First-principles data

Al interstitial in a-HfAl₂O₅, charge +3, mean over cells by RPA on r2SCAN's orbitals (remark: not checked against measurements; a learned potential made the glass; a saddle is unconfirmed; may be too low, as a lower state was found; a lower path may be missing; the glass settles at the lowest site, which raises the barrier; from 1 of 2 cells) => change from r2SCAN in the barrier to migrate 10 Å from its lowest site -0.05 eV